compound, case, functional, remark, "Hf 4f7/2 core-level binding energy (CLBE, from the surface's pre-adsorption vacuum level, aligned to one measured peak) [eV]"
hydroxylated (-111) facet of m-HfO2 bearing 2.3 terminal and 2.3 bridging OH groups plus 2.3 adsorbed H2O per nm², "surface Hf atom (bonded to 6 O, and to N of the adsorbate; 1.9 Å below the adsorbate-free surface's top heavy atom) beside reacted Hf(NEtMe)4 (turned into C12H33HfN4 (with H from the slab, on Hf and O)), 0.76 nm⁻² coverage", HSE06 ΔSCF on r2SCAN+rVV10 geometries, "its lab check passed, but had no case like this; its calibration, in a metal, may not carry over; other products may be lower; less sure for a transition metal in a compound", 20.94